Calculated properties

Q: What does r2SCAN+rVV10 give for (0001)-oriented wurtzite Al0.86Sc0.14N between short-circuited (110)-oriented MoSi2 electrodes (8 cation planes thick, ordered alloy with zigzag chains of the rarer cation, tetragonal MoSi2 strained to fit the film, abrupt single-domain model, planes counted from the interface that the polarization points away from) (remark: not checked against measurements; the electrode is strained by up to 7.5%; an electrode reconstructed)?
A: The g(E_F) for cation layer 7 is 0.0094 per eV per cation and the g(E_F) for cation layer 8 is 0.032 per eV per cation.

Q: What does r2SCAN+rVV10 give for an MFM capacitor at V = 0 (film: Pca21 HfO2 (001), both electrodes: W (110)) (10 cation planes thick, bcc W strained to fit the film, abrupt single-domain model, polarization counted from cubic fluorite, planes counted from the interface that the polarization points away from) (remark: not checked against measurements)?
A: The g(E_F) for cation layer 7 is 5.7e-05 per eV per cation, the g(E_F) for cation layer 8 is 0.00069 per eV per cation, the g(E_F) for cation layer 9 is 0.0091 per eV per cation and the g(E_F) for cation layer 10 is 0.25 per eV per cation.